UCa2As2O10 (C2/m) / PBEsol+U (remark: doubtful) / me* 8.39 m₀
CoZnRbH6 (P312) / SevenNet-0+D3(BJ) (machine-learned potential) (remark: doubtful: it relaxed to a cell whose proportions differ from the given one's by over 8%) / bulk modulus B 46 GPa
Ga2BN3 (Imm2), P = 5 GPa / GAM / orientationally averaged effective hole mass (harmonic average) 0.490 m₀
ordered Cs1.5K1.5Bi (P3m1) / PET-OMAD-S (machine-learned potential) / bulk modulus B 10 GPa
Au7Nb (Fm-3m) / DFT (r2SCAN) (remark: doubtful: the cells may be in different spin or electronic states, so their differences needn't come from the stated change) / Voigt–Reuss–Hill shear modulus 17.67 GPa / isotropic Young's modulus in the Voigt–Reuss–Hill (VRH) scheme 51.14 GPa / elastic modulus C11 180.2 GPa / elastic modulus C12 150.1 GPa / elastic modulus C44 19.71 GPa
VWNb2O8 (Cmmm) / DFT-PBEsol (remark: not the ground state) / net spin moment 0.17 μ_B/atom
SnCuAu2 (Fm-3m), P = 2 GPa / DFT (LDA) / average DOS within approximately ±0.2 eV of the Fermi level 0.270 states/eV per atom / mean Fermi velocity ⟨vF⟩ 8.962 10⁵ m/s
Cu7Ag (Fm-3m) / DFT (LDA) / ΔEf 0.06 eV per atom
CoI3 (C2/m) / r²SCAN+rVV10 / unit-cell parameter a 6.650 angstrom / lattice parameter b 11.51 angstrom / c-axis lattice parameter 6.807 angstrom / ρ 5.876 g cm⁻³ / average nearest-neighbor distance ⟨dNN⟩ 2.591 angstrom / lattice parameter β (conventional cell) 107.5 °
NbTa2Hf3N6 (P3m1) / PBEsol+DMFT / calculated band-gap energy 0.00 eV
MgZn2InGaO6 (Pm), +1% biaxial strain in the (001) plane / DFT (r2SCAN) / orientationally averaged effective hole mass (harmonic average) 1.007 m₀ / elastic strain energy 2.138 meV atom⁻¹ / average in-plane stress (tensile positive) 2.959 GPa
In5Ti3 (Cmmm) / MACE-MPA-0 (machine-learned potential) / bulk modulus B 79 GPa
Bi3Se3O2 (I4/mmm) / HSE06+D3(BJ) / calculated band-gap energy 0.89 eV
FeBaSO6 (P312) / PET-OMat-S+D3(BJ) (machine-learned potential) / Voigt–Reuss–Hill shear modulus 44.65 GPa / isotropic Young's modulus in the Voigt–Reuss–Hill (VRH) scheme 116.8 GPa / elastic modulus C11 194.8 GPa / elastic modulus C12 87.16 GPa / elastic modulus C13 55.99 GPa / elastic modulus C33 143.9 GPa
SnLi8SiO8 (Amm2) / DFT-PBEsol / ΔEf -2.17 eV per atom
SrIn4As2 (C2/m) / PET-OMat-S (machine-learned potential) / lowest Γ-point phonon frequency excluding acoustic modes (imaginary reported as negative) 29.43 1/cm